Calculated properties

| formula | symmetry | method | result |
|---|---|---|---|
| NaEuGeO4 | Pnma | r2SCAN | average on-site force constant of Na 59 N/m; average on-site force constant of Eu 212 N/m; average on-site force constant of Ge 568 N/m; average on-site force constant of O 211 N/m |
| rhombohedral Ba2BiSbO6 | - | r2SCAN | average on-site force constant of Ba 88 N/m; average on-site force constant of Bi 192 N/m; average on-site force constant of Sb 532 N/m; average on-site force constant of O 139 N/m |
| Al1 C1 Ti2 | R3m | r2SCAN | average on-site force constant of Ti 258 N/m; average on-site force constant of Al 84 N/m; average on-site force constant of C 271 N/m |
| SrNi2Ge2 | I4/mmm | r2SCAN | average on-site force constant of Sr 82 N/m; average on-site force constant of Ni 106 N/m; average on-site force constant of Ge 134 N/m |
| 2H-tungsten(IV) sulfide | - | r2SCAN+rVV10 | average on-site force constant of W 446 N/m; average on-site force constant of S 228 N/m |
| SrAgF5 | C2/c | r2SCAN | average on-site force constant of Ag 384 N/m; average on-site force constant of Sr 116 N/m; average on-site force constant of F 90 N/m |
| ordered Cu3Ta0.5Nb0.5Te4 | P-4m2 | r2SCAN+rVV10 | average on-site force constant of Cu 81 N/m; average on-site force constant of Ta 283 N/m; average on-site force constant of Nb 277 N/m; average on-site force constant of Te 140 N/m |
| Ni1 Sn1 Y1 | Pnma | r2SCAN | average on-site force constant of Y 101 N/m; average on-site force constant of Ni 80 N/m; average on-site force constant of Sn 143 N/m |
| LaAg3(CN)6·3H2O | P6_3/mcm | r2SCAN+rVV10 | average on-site force constant of Ag 131 N/m; average on-site force constant of La 215 N/m; average on-site force constant of C 687 N/m; average on-site force constant of O 581 N/m; average on-site force constant of N 641 N/m; average on-site force constant of H 272 N/m |
| fluorite-type gold dialuminide | - | r2SCAN | average on-site force constant of Au 155 N/m; average on-site force constant of Al 106 N/m |
| titanium(IV) carbonate (Ti(CO3)2) | P2_1/c | r2SCAN | average on-site force constant of Ti 373 N/m; average on-site force constant of C 859 N/m; average on-site force constant of O 409 N/m |
| Ag3PdF6 | P21/c | r2SCAN | average on-site force constant of Ag 60 N/m; average on-site force constant of Pd 439 N/m; average on-site force constant of F 79 N/m |
| Ba2 Ga1 O1 Sb1 | P2_1/m | r2SCAN+rVV10 | average on-site force constant of Ba 71 N/m; average on-site force constant of Ga 115 N/m; average on-site force constant of Sb 72 N/m; average on-site force constant of O 109 N/m |
| Nb1 O12 Sc6 | R-3 | r2SCAN | average on-site force constant of Sc 175 N/m; average on-site force constant of Nb 166 N/m; average on-site force constant of O 177 N/m |
| Bi2 Cl1 O4 Tm1 | P4/mmm | r2SCAN | average on-site force constant of Tm 187 N/m; average on-site force constant of Bi 231 N/m; average on-site force constant of O 166 N/m; average on-site force constant of Cl 32 N/m |
| Ga1 Mo1 O6 Sn1 | P4_2nm | r2SCAN+U | average on-site force constant of Ga 239 N/m; average on-site force constant of Sn 410 N/m; average on-site force constant of Mo 498 N/m; average on-site force constant of O 237 N/m |
| Bi5 Co5 Nb4 | I-4 | r2SCAN | average on-site force constant of Nb 197 N/m; average on-site force constant of Co 184 N/m; average on-site force constant of Bi 188 N/m |
| Ag3 La1 Se3 | R-3 | r2SCAN+rVV10 | average on-site force constant of Ag 42 N/m; average on-site force constant of La 107 N/m; average on-site force constant of Se 95 N/m |
| gillespite-type CaCrSi4O10 | - | r2SCAN+U | average on-site force constant of Ca 115 N/m; average on-site force constant of Cr 251 N/m; average on-site force constant of Si 771 N/m; average on-site force constant of O 369 N/m |
| Cl4 Cs2 Mg1 | Pnma | r2SCAN+rVV10 | average on-site force constant of Cs 26 N/m; average on-site force constant of Mg 150 N/m; average on-site force constant of Cl 56 N/m |
| copper zinc tin sulphide (Cu2ZnSnS4) | P-42m | r2SCAN | average on-site force constant of Cu 62 N/m; average on-site force constant of Zn 102 N/m; average on-site force constant of Sn 204 N/m; average on-site force constant of S 147 N/m |
| Ba1 O8 S2 Zn1 | P-3 | r2SCAN | average on-site force constant of Ba 82 N/m; average on-site force constant of Zn 134 N/m; average on-site force constant of S 1237 N/m; average on-site force constant of O 360 N/m |
| SrLaON | Pmma | r2SCAN | average on-site force constant of Sr 122 N/m; average on-site force constant of La 181 N/m; average on-site force constant of O 87 N/m; average on-site force constant of N 113 N/m |
| alpha-beryllium dichloride | - | r2SCAN+rVV10 | average on-site force constant of Be 150 N/m; average on-site force constant of Cl 110 N/m |